{"compound": "lone NH3 molecule on free-standing 2D h-BN with an 16-atom vacancy of four rings in a pyrene arrangement, the pore rim of 10 atoms each carrying one H", "system": "after relaxation the defect differs on its two sides, one called upper", "method": "rev-vdW-DF2 on r2SCAN+rVV10 geometries", "remark": "r2SCAN+rVV10 missed its lab check on the few such cases measured", "adsorption energy (in its physisorption well on the way out below, negative if bound) [eV]": -0.310, "adsorption energy (in its physisorption well on the upper side on the way in, negative if bound) [eV]": -0.320}
{"compound": "one HF molecule on free-standing graphene with a trivacancy", "method": "HSE06-D3(BJ) on r2SCAN+rVV10 geometries", "remark": "r2SCAN+rVV10 missed its lab check on the few such cases measured; the molecule can also react with the sheet", "energy of physisorption (negative if energetically favourable) [eV]": -0.191}
{"compound": "H-passivated InN(000-1)", "system": "reaction GaH(g) → GaH* (adsorption of a growth species), 0.75 ML H coverage, 1.30 nm² surface cell", "method": "HSE06-D3(BJ)//r2SCAN+rVV10", "remark": "not checked against measurements", "reaction energy for adsorption (negative if exothermic) [eV]": -1.72}
{"compound": "Cl adsorbed on Si-terminated NbSi2(10-12)", "system": "Cl at its most stable site, 1.0 atoms/nm²", "method": "rev-vdW-DF2", "remark": "this method missed its lab check on pure metals; a host atom moved far off its site", "ΔE_ads(Cl) referenced to HCl(g) − ½ H2(g), exothermic negative [eV]": -1.44}
{"compound": "InP (111)A (clean, 2x2 reconstruction)", "system": "reaction Sb2(g) → Sb2* (adsorption of a growth species), surface supercell of 1.80 nm²", "method": "RPBE//r2SCAN+rVV10", "remark": "not checked against measurements", "reaction energy for adsorption (negative if exothermic) [eV]": -1.22}